First-principles data

hydroxylated m-HfO2(001) slab with 7.6 bridge-bonded OH per nm² of surface, Hf atom (bonded to 3 N and 2 C, and to 2 O of the surface) of intact adsorbed HfCp(NMe2)3, areal coverage of 0.95 per square nanometer
functional: r2SCAN on r2SCAN+rVV10 geometries
remark: partly dissociated, with a bond stretched by over 18%; at best metastable, as a reacted form is lower
ground-state Bader charge of Hf: 2.43 e
q_Bader(Hf) with the core hole (hole charge included): 2.41 e
adsorbate Bader electron gain in the core-hole state (overstates charge transfer): 0.23